Compound & Space group & Case & Method & Specific surface energy [J/m²] \\
\hline
CuRa$_{2}$O$_{2}$Cl & R$\bar{3}$m & (0001) face & r²SCAN+U+rVV10 & 0.54 \\